DFT results

compound  system  theory  remark  result
Bi in place of Si at the interface of Ti5Si3(0001) on Si(111)  1.95×10¹⁴ per cm²  r2SCAN meta-GGA  a nearly equal site gives another shift; the contact is strongly strained; an idealized interface; this method failed its lab check  energy difference ΔE (Si site in the bulk-like region of Ti₅Si₃ minus main interfacial site) 1.07 eV
R-3m NaErS₂(0001)/P-3m1 CaMg₂Bi₂(0001) interface  -  r²SCAN+rVV10  -  work of interfacial separation 0.52 J/m²; shortest nearest-neighbour distance across the interface 2.70 angstrom; interface dipole Δ -1.96 eV
Pnnm In₄Se₃(010)/Fddd Ag₂SeO₄(011) interface  -  r²SCAN+rVV10  -  work of interfacial separation 0.53 J/m²; shortest nearest-neighbour distance across the interface 2.40 angstrom; interface dipole Δ -0.39 eV
R3m RbIO3(11-20) on P4mm BaTiO3(110)  -  r²SCAN+rVV10 with HSE06 band edges  -  VBO (RbIO₃ − BaTiO₃) 0.10 eV; CBO (RbIO₃ − BaTiO₃) 0.40 eV
P-4m2 Si₃Ge(210) [diamond structure (310)]/P4₂/mnm MnO₂(100) heterointerface  -  r²SCAN+rVV10 with HSE06 band edges  -  VBO (Si₃Ge − MnO₂) 1.21 eV; CBO (Si₃Ge − MnO₂) 0.26 eV
interface of AlGaP (Al fraction 0.1875) with AlGaP (Al fraction 0.4375), (001) orientation, at the in-plane lattice constant of GaAs₀.₁₈₇₅P₀.₈₁₂₅  -  HSE06 with spin–orbit coupling  -  CBO (Al₀.₄₃₇₅Ga₀.₅₆₂₅P − Al₀.₁₈₇₅Ga₀.₈₁₂₅P) -0.148 eV; VBO (Al₀.₁₈₇₅Ga₀.₈₁₂₅P − Al₀.₄₃₇₅Ga₀.₅₆₂₅P) 0.154 eV; calculated band gap Eg of Al₀.₁₈₇₅Ga₀.₈₁₂₅P 2.172 eV; calculated band gap Eg of Al₀.₄₃₇₅Ga₀.₅₆₂₅P 2.179 eV
Cmcm InVO4(010) on Fm-3m CaF2(111)  -  r²SCAN+rVV10 with HSE06 band edges  -  VBO (InVO₄ − CaF₂) 1.01 eV; CBO (InVO₄ − CaF₂) -3.84 eV
Pnma PtSi(011)/R-3 CaPtF₆(01-12) interface  -  r²SCAN+rVV10  this method failed a lab check: work of separation  work of interfacial separation 1.83 J/m²
Pm-3m TbMg(110)/Fm-3m PbTe(110) interface  -  r²SCAN+rVV10  this method failed a lab check: work of separation  work of interfacial separation 1.60 J/m²
P-3m1 La₂O₃(0001)/P3₁21 BaZnO₂(10-10) interface  -  r²SCAN+rVV10  -  work of interfacial separation 1.19 J/m²; shortest nearest-neighbour distance across the interface 1.94 angstrom; interface dipole Δ -0.23 eV
P-6m2 GaSe(0001) on Fm-3m MgSe(100)  -  r²SCAN+rVV10 with HSE06 band edges  -  VBO (GaSe − MgSe) 0.01 eV; CBO (GaSe − MgSe) -0.74 eV
W₂B on α-Ga₂O₃(0001)  -  r²SCAN with HSE06 band edges  this method failed its lab check  electron injection barrier 0.94 eV; hole injection barrier 3.69 eV